K$_2$Hg$_3$Ge$_2$Se$_8$ in Aea2, No. 41 was studied in r²SCAN+rVV10, where its calculated density equals 5.62 g/cc, its E$_{compound}$ − E$_{competing}$ phases equals -17 meV atom⁻¹ and its cohesive energy per atom equals 2.84 eV atom⁻¹. As measured, K2Hg3Ge2Se8 (orthorhombic) has a density of 5.659 g/cm³ (calculated from X-ray cell). Ag2HgSnTe2Se2 in C2 was studied in HSE06+D3, where its net magnetization equals 0.00 μB/atom. Within r2SCAN meta-GGA, AuSbO$_3$ in C2/m, No. 12 is found to have a calculated density of 7.87 g/cc, a cohesive energy per atom of 3.87 eV atom⁻¹ and a total DOS at the Fermi energy of 0.03 per eV per atom. Within r²SCAN+rVV10, YIn2Se4 in R-3m is found to have an incompressibility of 32 GPa. Ga2BiTe in P4/mmm was studied in DFT (PBEsol), where its net magnetization equals 0.00 μB/atom. Within r2SCAN meta-GGA, Zr$_6$CN$_5$ in C2/m, No. 12 is found to have a shear modulus G of 164 GPa and an elastic modulus of 405 GPa. CaNiO$_3$ in P6$_3$22, No. 182 was studied in r²SCAN+U, where its incompressibility equals 121 GPa. Within HSE06 with spin-orbit coupling where it matters, at 300 K, LiNbO3-type ZnSnO3 in R3c is found to have a density of states effective mass for electrons m$_{de}$ with the HSE06 hybrid functional of 0.24 m₀. Within r2SCAN meta-GGA, Sc$_4$ZrN$_5$ in C2/m, No. 12 is found to have an atomic volume of 11.5 Å³/atom. Within r2SCAN meta-GGA, BaCrN$_2$ in Cmce, No. 64 is found to have an E$_{form}$ of -0.97 eV atom⁻¹. La$_3$InTe$_2$ in Immm, No. 71 was studied in r2SCAN meta-GGA, where its atomic volume equals 34.9 Å³/atom. Within r2SCAN meta-GGA, the (010) surface of Ho$_2$CuS in Cmcm, No. 63 is found to have a specific surface energy of 0.77 J/m^2. Within r2SCAN meta-GGA, LiLaBi$_2$ in P4/nmm, No. 129 is found to have an E$_{form}$ of -0.90 eV atom⁻¹. Within r²SCAN+rVV10, the (103) surface of Au$_6$InAl$_2$ in I4/mmm, No. 139 is found to have a specific surface energy of 1.14 J/m^2. MnP-type RhSb was studied in r2SCAN meta-GGA, where its calculated density equals 9.99 g/cc, its E$_{compound}$ − E$_{competing}$ phases equals -53 meV atom⁻¹, its cohesive energy per atom equals 4.49 eV atom⁻¹ and its total DOS at the Fermi energy equals 0.37 per eV per atom. In the lab, RhSb (Pnma) shows a density of 10.27 g/cm³ (X-ray density). Within r2SCAN meta-GGA, the (111) surface of BaW$_2$O$_6$ in Cmcm, No. 63 is found to have a specific surface energy of 1.04 J/m^2. Within HSE06 hybrid DFT, NiGe$_3$S$_8$F$_{48}$ in C2/m, No. 12 is found to have a calculated band gap E$_g$ of 4.02 eV. Within HSE06 hybrid DFT, monoclinic Rb$_2$KYF$_6$ is found to have a net magnetization of 0.00 μB/atom. Zr on Ta's site in Li8TaNb7O24 in R3 was studied in r²SCAN, against HSE06's band edges, where its donor ionization energy ΔE$_D$ from the conduction band edge equals 4.00 eV, its energy of the defect's acceptor level (E$_{VBM}$ = 0) equals 1.04 eV, its deepest defect level measured from the nearest band edge equals 1.04 eV, its defect emission peak energy equals 2.74 eV and its classical capture barrier equals 1.44 eV. pyrochlore lanthanum dititanate in Fd-3m, No. 227 (elements: metals) was studied in r2SCAN meta-GGA, where its formation energy E$_f$ of the most favorable swap defect between two different elements equals 1.86 eV. Sc18Mo2O30(SO6) in P-3 was studied in r²SCANh, where its net magnetization equals 0.00 μB/atom. Sn$_5$(BF$_4$)F$_9$ in P2$_1$/c, No. 14 was studied in HSE06 hybrid DFT, where its calculated band gap E$_g$ equals 4.92 eV. NiPd$_{15}$B$_8$ in Cm, No. 8 was studied in r2SCAN meta-GGA, where its incompressibility equals 184 GPa. Within HSE06 hybrid DFT, Dy$_2$AgO$_4$ in Cmce, No. 64 (remark: 4f levels left out) is found to have a calculated smallest direct gap of 1.56 eV and a calculated band gap including spin-orbit coupling of 1.27 eV.